Simulation summary

H-decorated N dangling bond at an Si–N–Si site close to the Si3N4-on-Si(001) interface, depth in a-Si3N4 = 4.4 Å, relative to interface 1
functional: HISS
remark: one site in one model; shallow levels aren't counted; a lower structure may be missing
stable charge q for EV ≤ EF ≤ EC of Si: 0.00 e